First-principles data

Crystal & Space group & Case & Method & Lowest optical phonon at the zone centre (negative if imaginary) [cm⁻¹] & Mean electronic relative permittivity & Long-wavelength refractive index (mean over directions) & Birefringence (extraordinary less ordinary index) \\
\hline
PbCaF4 & No. 166 & biaxially strained by +2% in the (0001) plane & GGA-PBEsol & 82.97 & 2.875 & 1.696 & 0.003 \\